Compound & Case & Theory & Remark & Energy relative to the bulk rutile (P42/mnm) phase and free NH3 at 0 K [meV per cation] & Energy of the crystal that it was cut from relative to the bulk rutile (P42/mnm) phase [meV per cation] \\
\hline
freestanding anatase-phase (I41/amd) TiO$_{2}$ nanosheet with (112) faces and 6 cation layers & with 1 NH3 taken up on each face per 29 Å² cell & LDA on r²SCAN+rVV10 geometries & not checked against measurements; these methods wrongly put other TiO2 phases below rutile & 22.0 & -35.8 \\